First-principles data

| compound | system | functional | highest Hirshfeld spin population on one methoxo ligand | Hirshfeld spin population on the tetrahydrofuran ligand |
|---|---|---|---|---|
| gaseous Hf(OMe)4(thf)⁺ | doublet, cation of: tetramethoxo(tetrahydrofuran)hafnium | ωB97X-D3(BJ) | 0.94 | 0.00 |